Compound; Case; Functional; Remark; Cation layer 1–2 spacing (surface layer = 1, avg. of both sides) [Å]
M-phase (P21/c) HfO2 (-111) film with 3 layers of metal ions and vacuum on both sides; pristine surface; r2SCAN+rVV10; not checked against measurements; 3.153